TiB [Pnma], (001) surface, 6.8 Å film by DFT-PBEsol => mean NN distance 2.002 Å, distance between the top and bottom atomic planes of the slab 5.669 Å, minimum atomic pair distance r_min 1.722 Å
InMo3Te3 (0001) [P63/m], thickness t = 4.6 Å by PET-OMAD-S (machine-learned potential) => surface energy 0.87 J m⁻²
monoclinic ZrO2 (001), thickness t = 10.4 Å by DFT-PBEsol => mean NN distance 2.016 Å, distance between the top and bottom atomic planes of the slab 9.959 Å, minimum atomic pair distance r_min 1.964 Å
Bi2Sb2SeTe5, Sn substituting for Sb in a sheet, 1 in 4 by PBEsol+D3(BJ) (remark: doubtful: it includes the strain energy of another functional's geometry) => substitutional energy -0.03 eV
zinc-blende SiGe (110) [F-43m], H-capped slab of thickness 9.8 Å by DFT (LDA) => calculated minimum direct energy gap 0.960 eV
wurtzite InAs [P63mc], S substitutional on As, doped at 1 in 18, biaxially strained by -2% in the (0001) plane by DFT (LDA) => calculated E_LUMO − E_HOMO 0.000 eV
Ni3Pt (100) [C2/m], thickness t = 8.5 Å by DFT-PBE => average DOS within approximately ±0.2 eV of the Fermi level 1.656 states/eV per atom, spin polarization near the Fermi level -76.17 %, largest on-site spin moment 0.806 μ_B
FeB-type HfSi (010), thickness t = 7.6 Å by DFT-PBE => surface energy 1.83 J m⁻²